Computed values

[r2SCAN] rhombohedral Rh-Pt compound RhPt (R-3m): E_f = 0.00 eV/atom
[RPBE] orthorhombic Fe-Co-Al compound Fe14CoAl (Cmmm), (001)-oriented surface: RPBE adsorption energy of N = -1.03 eV
[r2SCAN] Si29Te (I-4): theoretical band gap = 0.00 eV
[r2SCAN] triclinic ScVO4 (scandium vanadium oxide) (P-1), (01-1)-oriented surface, on: cation: adsorption energy E_ads of H2O on a surface metal or metalloid cation = -1.60 eV, adsorption energy E_ads of NH3 on a surface metal or metalloid cation = -1.60 eV, ΔΔE_ads(H2O − NH3) at a metal/metalloid ion site = -0.01 eV
[r2SCAN+rVV10] orthorhombic TiSb2 (titanium antimonide) (Pnnm), (100)-oriented surface: electron work function = 4.49 eV
[r2SCAN+rVV10] cubic Ba3PbSe4 (barium lead selenide) (Pm-3m), neutral missing Se atom (v_Se), Se-rich regime: defect formation energy = 3.82 eV
[PBEsol] orthorhombic CaV3Sb4 (calcium vanadium antimonide) (Fmmm): magnetic moment per atom = 0.00 μB per atom
[r2SCANh] triclinic Ag31Cu(SO4)8Te8 (P1): theoretical Eg (with SOC) = 1.64 eV, mass density = 6.48 g/cm3, formation energy ΔEcp relative to the most competing phases = 5 meV per atom
[r2SCANh] orthorhombic In8V7O28(PO4) (Cmm2): volume per atom = 13.3 Å³/atom
[r2SCAN+rVV10] trigonal PbVBO5 (P3_121): magnetic moment per atom = 0.00 μB per atom
[r2SCAN] orthorhombic Cu2ZnSiTe4 (Pmn2_1): mass density = 5.71 g/cm3, cohesive energy = 3.10 eV/atom [observed: Cu2ZnSiTe4 (stannite, I-42m): density = 5.77 g/cm³ (300 K, X-ray)]
[r2SCAN] Ti4GaC3Te (R3m): bulk modulus K = 155 GPa
[r2SCAN+U] MgVO2 (R-3m), neutral V vacancy: change in net magnetic moment per vacancy = 1 μB
[r2SCAN+D4] monoclinic Hf2Te13 (hafnium telluride) (C2/m): theoretical band gap = 0.00 eV
[r2SCAN] RaHfN2 (I-42d): bulk modulus K = 88 GPa
[r2SCAN] hexagonal CuVMo2N4 (copper vanadium molybdenum nitride) (P-6m2): mass density = 7.46 g/cm3, formation energy ΔEcp relative to the most competing phases = 17 meV per atom, cohesive energy = 5.52 eV/atom, Fermi-level density of states = 0.18 per eV per atom
[r2SCAN] LaTaON2 (Pna21), (010) surface: E_vac − E_VBM = 4.95 eV
[r2SCAN] tetragonal Co-Al compound Co5Al3 (I4/mmm): magnetic moment per atom = 0.75 μB per atom
[r2SCAN+rVV10] CsRb2CaH5 (Immm), (110) surface: surface energy per unit area = 0.29 J m-2
[r2SCAN+U] Ca7BeMn8Te8O48 (P1): theoretical band gap = 2.29 eV
[r2SCAN] monoclinic MgSc8(SH)6S10 (C2), (001)-oriented surface: E_vac − E_VBM = 6.53 eV
[r2SCAN+rVV10] orthorhombic Pt-Cu-Ag compound Pt3CuAg5 (Imm2): E_f = 0.00 eV/atom
[r2SCAN] tetragonal Fe5As4 (iron arsenide) (I4/m): shear modulus = 52 GPa, Young's modulus (Y) = 131 GPa
[r2SCAN] LaHgSn2P2 (P-3m1): volume per atom = 26.6 Å³/atom
[r2SCAN+D4] monoclinic Sb2Te3 (C2/m): E_f = -0.12 eV/atom [observed: Sb2Te3 (rhombohedral, R-3m): formation enthalpy = -56.5 kJ/mol, or -0.117 eV/atom (298 K)]
[an optimally tuned hybrid (PBE-based)] rhombohedral Ca3CuGa2P3S (R3m): tuned short-range exact-exchange mixing parameter = 21.4 %, spatial spread of the Wannier orbital on which the hybrid functional is tuned = 3.41 Å²
[r2SCAN] Sm2SnSb (R-3m), (10-17) surface: surface energy per unit area = 0.84 J m-2
[r2SCAN+rVV10] InAl2Sb3 (Cmc21): bulk modulus K = 54 GPa
[r2SCAN+rVV10] tetragonal Ta3P (tantalum phosphide) (I-42m): shear modulus = 76 GPa, Young's modulus (Y) = 205 GPa
[r2SCAN] monoclinic Sn4B2O11 (P2/c): E_f = -2.00 eV/atom
[r2SCAN] monoclinic KTi2NbN4 (potassium titanium niobium nitride) (P2_1/m), (001)-oriented surface: surface energy per unit area = 0.46 J m-2
[r2SCAN+U] rhombohedral Co2ScAl3O8 (cobalt scandium aluminum oxide) (R-3m): E_f = -2.88 eV/atom